DFT results

[r2SCAN+rVV10] Ti-doped monoclinic ZrO2 (P21/c) with 12.5% of cation sites substituted, clamped to the polar phase's (001) plane at 0% biaxial strain, in its own lowest orientation, one quasi-random Zr28Ti4O64 cell: average Bader charge per Ti atom = 2.35 e, average Bader charge per Zr atom = 2.68 e, average Bader charge per O atom = -1.32 e
[r2SCAN+rVV10] Ti-alloyed polar Pca2₁ Hf0.5Zr0.5O2 with Ti on 6.25% of cation sites, (111) film at -2% biaxial strain, one quasi-random Hf15Zr15Ti2O64 cell: average Bader charge per Ti atom = 2.36 e, average Bader charge per Hf atom = 2.72 e, average Bader charge per Zr atom = 2.69 e, average Bader charge per O atom = -1.34 e